1. gas-phase reaction Si(NMe2)4 + H2O → Si(NMe2)3(OH) + HNMe2: ωB97M(2)//PBE0-D3(BJ) (remark: not checked against measurements; the barrier from the reactants' complex may be much higher) apparent enthalpy barrier of the single step at 298 K, relative to infinitely separated reactants 101.0 kJ mol⁻¹
2. gas-phase addition of NH3 to MoO2Cl2 to form MoO(NH2)(OH)Cl2: ωB97M-V//ωB97X-D3(BJ) (remark: not checked against measurements) ΔH‡ (298 K, singlet path, vs. separated reactants) 98.2 kJ mol⁻¹
3. gas-phase insertion reaction of SiCl2 with BCl3 giving BCl2SiCl3: r²SCAN-D4//ωB97X-D3(BJ) (remark: the same calculation in ωB97M-V missed its lab check on activation energies) ΔH‡ (298 K, singlet path, vs. separated reactants) -6.9 kJ mol⁻¹
4. the gas-phase reaction Ti(NMe2)3(NEt2) → TiH(NMe2)3 + EtN=CHMe: PBE0-D3(BJ) (remark: not checked against measurements) enthalpy of activation at 298 K (one step) 186.3 kJ mol⁻¹, entropy change from reactants to transition state at 298 K and 1 bar, one step -19 J/(mol K)
5. gas-phase conversion of SiH(CH3)3 to SiH(CH3)2(OCHO) via protonolysis by HCOOH with release of CH4: PW6B95-D3(BJ)//ωB97X-D3(BJ) (remark: the same calculation in ωB97M-V missed its lab check on activation energies) ΔH‡ (298 K, singlet path, vs. separated reactants) 155.0 kJ mol⁻¹
6. gas-phase conversion of TiI4 to TiClI3 via protonolysis by HCl with release of HI: CCSD(T)//ωB97X-D3(BJ) (remark: the same calculation in ωB97M-V missed its lab check on activation energies; its basis overbinds saddles with such heavy atoms, so the barrier is probably too low) ΔH‡ (298 K, singlet path, vs. separated reactants) 60.9 kJ mol⁻¹
7. the gas-phase reaction Si2Cl6 + H2O → SiCl3(OH) + SiHCl3: ωB97M-V//PBE0-D3(BJ) (remark: not checked against measurements; the barrier from the reactants' complex may be much higher) apparent enthalpy barrier of the single step at 298 K, relative to infinitely separated reactants 143.6 kJ mol⁻¹, one-step Gibbs activation energy at 298 K and 1 bar with respect to the free reactants 184 kJ mol⁻¹, one-step Gibbs activation energy at 500 K and 1 bar with respect to the free reactants 213 kJ mol⁻¹, one-step Gibbs activation energy at 700 K and 1 bar with respect to the free reactants 241 kJ mol⁻¹
8. gas-phase silylation Ti(N(CH3)2)3Cp + SiH4 → Ti(N(CH3)2)2(SiH3)Cp + HN(CH3)2: PW6B95-D3(BJ)//ωB97X-D3(BJ) (remark: not checked against measurements) ΔH‡ (298 K, singlet path, vs. separated reactants) 114.7 kJ mol⁻¹
9. gas-phase reaction MoO2Br2 + Si(OH)(CH3)(OSiH3)2 → MoO2(OSi(CH3)(OSiH3)2)Br + HBr, second reactant: a molecular model of a silanol beside a methyl; surface modeled: a low-k organosilicate: ωB97M-V//ωB97X-D3(BJ) (remark: not checked against measurements) ΔH‡ (298 K, singlet path, vs. separated reactants) 23.5 kJ mol⁻¹
10. the gas-phase addition MoOCl4 + CH3OH → Mo(CH3O)(OH)Cl4: CCSD(T)//ωB97X-D3(BJ) (ωB97X-V for some structures) (remark: not checked against measurements; its basis overbinds saddles with such heavy atoms, so the barrier is probably too low) ΔH‡ (298 K, singlet path, vs. separated reactants) 95.3 kJ mol⁻¹
11. SiBr3 + CH3Br abstraction channel of the gas-phase SiBr4 + CH3 reaction: PW6B95-D3(BJ)//ωB97X-D3(BJ) (remark: the same calculation in ωB97M-V missed its lab check on activation energies) ΔH‡(298 K) relative to separated reactants on the doublet surface 68.1 kJ mol⁻¹
12. the gas-phase reaction Al(CH3CH(CH3)O)(CH3)2 + Si(OOH)(OSiH3)3 → Al(OOSi(OSiH3)3)(CH3CH(CH3)O)(CH3) + CH4, second reactant: a molecular model of a hydroperoxide; surface modeled: silica: r²SCAN-D4//ωB97X-D3(BJ) (remark: not checked against measurements; another of the model's groups binds in the highest saddle, which may lie too low) ΔH‡ (298 K, singlet path, vs. separated reactants) -49.9 kJ mol⁻¹